Computed values

Calculations on MnIr3 (space group I4/mmm) with SOGGA yield an electronic DOS in a window of about ±0.4 eV centered on the Fermi energy of 0.933 states/eV per atom and a highest spin moment of any atom of 2.693 μ_B. With SevenNet-l3i5 (machine-learned potential), we obtain for N substituting for O (next to 2 Ge and 1 Pd) in a sheet of Pd2GeO6 (1 in 30) a substitution energy of 3.7 eV. Calculations on Pb substituting for Al in Ti5NbAl2C4 (space group P-3m1) (25% Pb) with HSE06 hybrid DFT yield an electronic DOS in a window of about ±0.4 eV centered on the Fermi energy of 0.256 states/eV per atom. Calculations on the (010) surface of Al2B3As3Sb2 (space group Imm2) (7.5 Å film) with rev-vdW-DF2 (remark: doubtful: the cells may differ in a second way, such as a distortion that only some of them made, so their differences needn't come from the stated change) yield an electronic DOS in a window of about ±0.2 eV centered on the Fermi energy of 0.191 states/eV per atom. With HSE06 hybrid DFT, we obtain for a neutral vacancy on the Fe sublattice (V_Fe) (3-fold site) in Fe6B2Si (space group Immm) (cell size N_atoms = 36) an electronic DOS in a window of about ±0.4 eV centered on the Fermi energy of 0.328 states/eV per atom, a degree of spin polarisation around E_F of -26.97 %, a total spin moment per cell of 58.39 μ_B and a highest spin moment of any atom of 2.837 μ_B. Calculations on a (11-20) slab of Mn4AlSnC2 (space group P-6m2) (4.4 Å slab) with HISS (remark: not the ground state) yield a computed bandgap energy of 0.0 eV. With HISS, we obtain for a slab model of the (110) surface of Ir2ZnAl (≈13 Å thick, Ir → Cu substitution at the outermost Ir sites) (remark: doubtful) an electronic DOS in a window of about ±0.2 eV centered on the Fermi energy of 0.265 states/eV per atom. Calculations on CuO (space group P42/mmc) with r2SCAN+SOC yield an electronic DOS in a window of about ±0.4 eV centered on the Fermi energy of 0.569 states/eV per atom. Calculations on the (110) surface of Cu2SiO3 (space group Cmc21) (4.7 Å film) with DFT (PBEsol) yield a surface formation energy of 0.5 J m⁻². Calculations on Ti3MoAlCo (space group Amm2) with r2SCAN meta-GGA yield a volumetric mass density of 5.936 g/cc, a mean distance to the closest neighbouring atom of 2.649 angstrom, a lattice parameter a of 6.142 angstrom, a cell parameter along the b axis of 4.454 angstrom, a c lattice constant of 13.31 angstrom and an average nearest-neighbor distance around Al (CN = 8) of 2.753 angstrom. Calculations on Sc4MoAl3 (space group I4/mmm) with v2-sregTM yield an electronic DOS in a window of about ±0.4 eV centered on the Fermi energy of 0.653 states/eV per atom. Calculations on Fe replacing Nb (Fe_Nb) in hexagonal NbB2 (1/8 substitution) with DFT-LDA (remark: doubtful: it includes the strain energy of another functional's geometry) yield a substitution energy of 2.6 eV. With r2SCAN-L, we obtain for a (010) slab of ScPt2Si (space group Cmcm) (14.6 Å slab) (remark: doubtful: it includes the strain energy of another functional's geometry) a surface formation energy of 1.8 J m⁻². With r2SCAN+rVV10, we obtain for Fe substituting for Ag in AgGaTe2 (space group I-42d) (1 in 8) a total spin moment per cell of 3 μ_B and a highest spin moment of any atom of 2.895 μ_B. Calculations on a (010) slab of Ca3Zn2Ge4 (space group C2/m) (6.3 Å slab) with r2SCAN meta-GGA yield a mean distance to the closest neighbouring atom of 2.680 angstrom, a distance between the top and bottom atomic planes of the slab of 5.033 angstrom and a minimum distance between any two atoms of 2.470 angstrom. Calculations on a (11-20) slab of Ca4In3 (space group R-3) (14.5 Å slab) with optPBE-vdW yield an electronic DOS in a window of about ±0.2 eV centered on the Fermi energy of 0.833 states/eV per atom.